{"compound": "rhombohedral Bi3InSe6", "space_group": "R3m, rhombohedral", "method": "r2SCAN shifted to the HSE06 gap+SOC", "long-wavelength index of refraction": 4.26, "clamped-ion dielectric permittivity ε(∞)": 18.2, "refractive index at 589 nm": 5.16, "long-wavelength birefringence": 0.249, "birefringence at 589 nm": 0.116, "direct-transition absorption onset at α = 1 × 10⁴ cm⁻¹ [eV]": 0.51}
{"compound": "CoCrTeO6", "space_group": "P-31c", "method": "r2SCAN+U", "DOS(E_F) (with SOC) [per eV per atom]": 0.27}
{"compound": "triclinic C17H21NO", "space_group": "P-1, triclinic", "method": "HSE06", "calculated VBM–CBM gap [eV]": 4.19}
{"compound": "triclinic CuS2Cl6", "space_group": "P-1, triclinic", "method": "r2SCAN+rVV10", "magnetization M [μ_B/atom]": 0.00}